Computed values

## orthorhombic BiSbV<sub>2</sub>O<sub>8</sub> (space group #30)
MS-PBEl results
remark: doubtful: it includes the strain energy of another functional's geometry
BiVO<sub>4</sub>–SbVO<sub>4</sub> mixing energy (Pbcn endmembers as reference): -4.784 meV atom⁻¹